Computed values

1. K6O (space group I4/mmm, #139): r²SCAN, for the best-conducting or the mean polarisation lowest plasmon energy (best-conducting or mean polarization) 3.08 eV
2. Li4Au2Te3 (space group P-3m1, #164): r²SCAN+D4 density 6.55 g/cc, ΔE vs. competing phases 91 meV/atom
3. YHSe (space group P-6m2, #187), temperature: 300, grain: 20: Boltzmann equation in the hybrid HSE06 mean phonon thermal conductivity at 300 K from Boltzmann transport with the HSE06 hybrid functional 26.46 W/(m·K), lowest principal lattice thermal conductivity (LTC) at 300 K from an HSE06 phonon BTE calculation 24.79 W/(m·K), ratio of κ_L along the most conductive direction to that along the least conductive at 300 K (Boltzmann transport, HSE06) 1.20, HSE06-BTE average phonon linewidth normalized by frequency at 300 K 0.23 %, fractional contribution of the wave-like channel to κ_ph at T = 300 K (BTE, HSE06 force constants) 0.12 %, average lattice thermal conductivity at 300 K for a grain size of 20 nm (HSE06) 7.4 W/(m·K)
4. CdGeN2 (cadmium germanium nitride) (space group I-42d, #122): DD-RSH-CAM with spin-orbit coupling theoretical band-gap energy 2.20 eV
5. PbNb2O6 (lead niobate) (space group P-3, #147): G0W0@r²SCAN (with r²SCAN's spin-orbit coupling added) theoretical lowest direct G₀W₀ quasiparticle gap including SOC 4.18 eV, smallest vertical gap minus band gap by single-shot GW including spin-orbit effects 0.19 eV
6. gamma-indium sesquiselenide, temperature: 300: Boltzmann equation in r²SCAN+rVV10 average lattice thermal conductivity at 300 K (r2SCAN+rVV10) 1.25 W/(m·K), minimum principal component of κ_ph(300 K) from the BTE at the r²SCAN level 1.21 W/(m·K), highest-to-lowest directional ratio of lattice thermal conductivity κ_l at 300 K obtained by solving the BTE with r2SCAN force constants 1.04, mean relative phonon linewidth at 300 K (BTE, r2SCAN) 2.90 %, fractional contribution of intermode tunnelling to κ_ph at T = 300 K from the phonon Boltzmann equation in r2SCAN 12.00 %; vs observed: In2Se3 (α1, hexagonal): thermal conductivity 1.05 W/(m K) (300 K, lattice part)
7. P4Se3 (tetraphosphorus triselenide) (space group Pnma, #62): HSE06 theoretical band-gap energy 2.81 eV
8. CaY3Te4 (space group Pm-3m, #221): PBEsol density 5.95 g/cc, ΔE vs. competing phases 37 meV/atom, total DOS at the Fermi energy 0.50 per eV per atom